DFT results

When AlYSe₃ in Pm is calculated with the study of doping limits (r²SCAN, against HSE06's band edges), the upper limit of the Fermi level under n-type doping, measured down from the CBM is -0.13 eV, the p-type Fermi-level pinning energy above the valence-band maximum is 0.33 eV and the lower of the n-type and p-type doping limits is -0.13 eV. We ran the study of doping limits (r²SCAN, against HSE06's band edges) on CuAu-type In₀.₅Ga₀.₅As and found that its upper limit of the Fermi level under n-type doping, measured down from the CBM is -0.91 eV, its p-type Fermi-level pinning energy above the valence-band maximum is -0.65 eV and its lower of the n-type and p-type doping limits is -0.91 eV. We ran the study of doping limits (r²SCAN+rVV10, against HSE06's band edges) on SnCdCu₂Se₃S in Cm and found that its upper limit of the Fermi level under n-type doping, measured down from the CBM is 0.13 eV and its p-type Fermi-level pinning energy above the valence-band maximum is 0.08 eV. We ran the study of doping limits (r²SCAN+rVV10, against HSE06's band edges) on BaEr2Te4 in Pnma and found that its upper limit of the Fermi level under n-type doping, measured down from the CBM is -0.92 eV, its p-type Fermi-level pinning energy above the valence-band maximum is -0.63 eV and its lower of the n-type and p-type doping limits is -0.92 eV. When SnAg₂BaS₄ in I222 is calculated with the study of doping limits (r²SCAN, against HSE06's band edges), the upper limit of the Fermi level under n-type doping, measured down from the CBM is 0.70 eV, the p-type Fermi-level pinning energy above the valence-band maximum is -1.00 eV and the larger of the n-type and p-type doping limits is 0.70 eV. We ran the study of doping limits (r²SCAN, against HSE06's band edges) on InNaTe₂ in I4/mcm and found that its upper limit of the Fermi level under n-type doping, measured down from the CBM is 0.50 eV. When CdZn3Te4 in P-43m is calculated with the study of doping limits (r²SCAN+rVV10, against HSE06's band edges), the upper limit of the Fermi level under n-type doping, measured down from the CBM is 0.27 eV, the p-type Fermi-level pinning energy above the valence-band maximum is -0.52 eV and the lower of the n-type and p-type doping limits is -0.52 eV. We ran the study of doping limits (r²SCAN+rVV10, against HSE06's band edges) on rock salt gallium nitride and found that its upper limit of the Fermi level under n-type doping, measured down from the CBM is -0.21 eV and its p-type Fermi-level pinning energy above the valence-band maximum is 0.90 eV. We ran the study of doping limits (r²SCAN, against HSE06's band edges) on In5P3Te3 in Pmm2 and found that its upper limit of the Fermi level under n-type doping, measured down from the CBM is -0.35 eV, its p-type Fermi-level pinning energy above the valence-band maximum is -0.39 eV and its lower of the n-type and p-type doping limits is -0.39 eV. When SnMgCu₂Te₄ in I4̄2m is calculated with the study of doping limits (r²SCAN+rVV10, against HSE06's band edges), the upper limit of the Fermi level under n-type doping, measured down from the CBM is 0.504 eV and the p-type Fermi-level pinning energy above the valence-band maximum is -0.02 eV. When hexagonal cadmium telluride is calculated with the study of doping limits (r²SCAN+rVV10, against HSE06's band edges), the upper limit of the Fermi level under n-type doping, measured down from the CBM is -0.24 eV and the p-type Fermi-level pinning energy above the valence-band maximum is -0.37 eV. When rhenium tetraphosphide in P1̄ is calculated with the study of doping limits (r²SCAN, against HSE06's band edges), the upper limit of the Fermi level under n-type doping, measured down from the CBM is -1.00 eV and the p-type Fermi-level pinning energy above the valence-band maximum is -1.51 eV.